Simulation summary

With DFT (r2SCAN), we obtain for Sb-121 Moessbauer spectrometry of trigonal AlSb₂O₆ (space group P321) a mean isomer shift against InSb of 2.14 mm/s.
With r2SCAN+rVV10, we obtain for the 121Sb Mössbauer spectrum of Ba5Hg2Sb4O2 (space group C2/m) a mean isomer shift against InSb of 0.27 mm/s.
With r2SCAN+rVV10, we obtain for Sb-121 Moessbauer spectrometry of tetragonal Ca₈Sb₅S (space group I-4) a mean isomer shift against InSb of 1.26 mm/s.
Calculations on Sb-121 Moessbauer spectrometry of monoclinic AuSb₃S (space group P2₁/m) with r2SCAN+rVV10 yield a mean isomer shift against InSb of -3.17 mm/s.
With r2SCAN+rVV10, we obtain for Sb-121 Moessbauer spectrometry of monoclinic La₄Sb₂PSe (space group P2/m) a mean isomer shift against InSb of 1.09 mm/s.
Calculations on Sb-121 Moessbauer spectrometry of monoclinic Li₃BaSb₂ (space group C2/m) with r2SCAN+rVV10 yield a mean isomer shift against InSb of 1.26 mm/s.
Calculations on Sb-121 Moessbauer spectrometry of Ir3Ge7-type trimolybdenum heptaantimonide with DFT (r2SCAN) yield a mean isomer shift against InSb of -0.30 mm/s.
With DFT (r2SCAN), we obtain for Sb-121 Moessbauer spectrometry of orthorhombic Sr₃Pd₆Sb₅ (space group Pmmn) a mean isomer shift against InSb of 0.79 mm/s.
With r2SCAN+rVV10, we obtain for the 121Sb Mössbauer spectrum of SbSe (space group P-3m1) a mean isomer shift against InSb of -5.72 mm/s.
With r2SCAN+rVV10, we obtain for Sb-121 Moessbauer spectrometry of rhombohedral Sb₈Te₉ (space group R-3m) a mean isomer shift against InSb of -5.29 mm/s.
Calculations on the 121Sb Mössbauer spectrum of CeAuSb2 (space group P4/nmm) with r2SCAN+rVV10 yield a mean isomer shift against InSb of -0.43 mm/s.
Calculations on Sb-121 Moessbauer spectrometry of monoclinic Pb₃Sb₈S₁₅ (space group C2/c) with r2SCAN+rVV10 yield a mean isomer shift against InSb of -5.13 mm/s.